Within DFT (LDA), C3 Mo1 Y3 in Cmcm is found to have a N(E) within ~0.4 eV of E_F of 0.417 states/eV per atom. Within optPBE-vdW, Co6 Ni1 Pd1 in Pmm2 is found to have a N(E) within ~0.4 eV of E_F of 1.032 states/eV per atom, a spin polarization near E_F of -56.12 % and a maximum local spin moment of 1.616 Bohr magnetons. Within DFT-r2SCAN, neutral antisite W on the Ta sublattice (3-fold site) in C3 Nb1 Ta2 W1 in R3m (28-atom supercell) is found to have a N(E) within ~0.4 eV of E_F of 0.360 states/eV per atom. Within optB88-vdW, Al3 Co1 in P6_3/mmc is found to have a N(E) within ~0.4 eV of E_F of 0.221 states/eV per atom. A neutral C-on-Si antisite (site 2 of 2) in NbSi4C5 in I-4m2 (50-atom cell) was studied in DFT-r2SCAN, where its N(E) within ~0.4 eV of E_F equals 0.244 states/eV per atom. Within vdW-DF-C09, La3Te2S in P-3m1 is found to have a N(E) within ~0.4 eV of E_F of 0.648 states/eV per atom. Within DFT-PBEsol, Pd3AuTe8 in C2/m is found to have a N(E) within ~0.4 eV of E_F of 0.486 states/eV per atom. Within DFT-HSE06, a neutral O vacancy (next to 1 Fe) in Sr4RuFeO8 in Cmmm (28-atom cell) is found to have a N(E) within ~0.4 eV of E_F of 0.015 states/eV per atom, a net spin magnetization integrated over the cell of 14 Bohr magnetons and a maximum local spin moment of 4.101 Bohr magnetons. C1 Hf2 N1 in Pmm2 was studied in DFT-PBEsol, where its N(E) within ~0.4 eV of E_F equals 0.205 states/eV per atom. Within optB88-vdW, N1 Pt1 Sb1 Sr2 in P4/mmm is found to have a N(E) within ~0.4 eV of E_F of 0.310 states/eV per atom. Within HSE12s, a K dopant on a Sr site (16-fold site) in Ag11 Sr3 in C2/m (sublattice concentration 1/6) is found to have a N(E) within ~0.4 eV of E_F of 0.300 states/eV per atom. A neutral vacancy on the Ga sublattice in Ga2 Hf5 N3 in R-3m (40-atom supercell) was studied in BEEF-vdW, where its N(E) within ~0.4 eV of E_F equals 0.413 states/eV per atom.